third transition state in the aqueous cleavage of the Si-H bond of SiF3-H by OH⁻ with N(CH3)4⁺, 3 further explicit waters, etchant at 1 mol/L, its parts already together, associative path; at this point: Si-H breaks and 3 H transfers
functional: ωB97M-V/SMD//B3LYP-D4
Si(central)–H(leaving) Wiberg index: 0.44
central Si atomic charge (IAO): 1.82 e
partial charge on the leaving hydrogen from intrinsic atomic orbital analysis: -0.32 e